Calculated properties

We ran PBE+D3(BJ) on ordered InSe0.75S0.25 (P3m1) and found that its conduction-band effective mass is 0.09 m₀.

When W4CoNi (R-3m) is calculated with PET-OMat-S (machine-learned potential), the atomic volume is 15.9 Å^3/atom.

We ran vdW-DF-cx on CoMo2 (Fmmm) and found that its atomic volume is 13.6 Å^3/atom.

We ran HSE06 on RbCuO (I4/mmm) and found that its calculated E_gap is 2.82 eV.

When MgHgZnS3 (P3m1) ((0001)-plane biaxial strain: -2.4%, cell clamped out of plane) is calculated with PBEsol, the lowest zone-center optical phonon frequency (negative if imaginary) is 22.65 cm⁻¹.

When In2Ga2SeTe3 (Fmm2) (+4.5% [010] uniaxial strain, lateral dimensions fixed) is calculated with PBE, the calculated E_gap is 0.00 eV.

When ordered AlAs0.5Sb0.5 (R3m) is calculated with SevenNet-0 (machine-learned potential), the atomic volume is 26.6 Å^3/atom.

When half-Heusler ScPdSb ((110)-plane biaxial strain: +2.25%, cell clamped out of plane) is calculated with PBE, the lowest zone-center optical phonon frequency (negative if imaginary) is 149.0 cm⁻¹.

In experiments on ZnS (phase not stated), the hole mass is 0.59 m_e. We ran LAK on 8H-ZnS (P6_3mc) and found that its hole conductivity effective mass (directional harmonic mean) is 0.484 m₀.

We ran PBE on Ag6CTe (P-6m2) and found that its atomic volume is 19.7 Å^3/atom.

We ran PBE+U on Eu4ZrAl15 (R-3m) and found that its formation energy per atom is -0.20 eV/atom.

We ran r2SCAN on 19H-SiC (P3m1) (biaxially strained by -1.5% in the (0001) plane) and found that its strain energy per atom is 9.500 meV per atom and its mean in-plane normal stress in the tension-positive convention is -10.02 GPa.

We ran SevenNet-0+D3(BJ) (machine-learned potential) on ordered ZnS0.8Se0.2 (Imm2) and found that its lowest zone-center optical phonon frequency (negative if imaginary) is 60.79 cm⁻¹.

When CdO (Fm-3m) is measured, the bulk modulus is 140 GPa. We ran PBEsol on CdO (Fm-3m) and found that its bulk modulus K is 146 GPa.

When Cd2HgTe3 (I-4m2) (-0.8% biaxial strain in the (001) plane) is calculated with PBEsol, the lowest zone-center optical phonon frequency (negative if imaginary) is 25.09 cm⁻¹.

When an ultrathin sheet of SnPtS4 is calculated with HSE06, the ionization potential (IP) is 6.79 eV.